DFT results

At the r²SCAN ΔSCF on r²SCAN+rVV10 geometries level, a surface Al atom (bonded to F and 4 O, and to N of the adsorbate; 1.7 Å below the adsorbate-free surface's top heavy atom) beside intact adsorbed NH3 on non-crystalline Al2O3 carrying 7.2 fluorine atoms per nm² of surface (coverage 0.90 × 10¹⁴ cm⁻²) (remark: its lab check passed, but had no case like this; one small patch, and a learned potential made the glass; the surface is metastable, as it has a lower form; its calibration, in a metal, may not carry over; a bond of the surface opens) shows an Al 2p3/2 BE (vs. E_vac of the adsorbate-free surface, one-point calibration to experiment) of 81.73 eV.